LiSr2SiCl [No. 194]
functional: hybrid DFT (HSE06)
computed least direct gap: 0.72 eV

Ac3MgIr [No. 63]
functional: r2SCAN+rVV10
mean surface energy of the equilibrium shape: 0.75 J/m²
share of the equilibrium shape on its main form of face: 22 %
flatness of the equilibrium shape: 1.29
elongation of the equilibrium shape: 1.12
sphericity of the equilibrium shape: 0.92
formation energy of a 5 nm particle: -0.120 eV per atom

TlIrS2 [No. 166]
functional: HSE06 with spin-orbit coupling where it matters, at 300 K
density-of-states mass of the holes in HSE06: 1.92 mₑ

NaLiLa6Co4Zn2B4 [No. 99], nonmagnetic calculation
functional: r2SCAN+rVV10
density: 5.63 g/cm³
cohesive energy: 4.55 eV/atom
states at Fermi level: 0.694 per eV per atom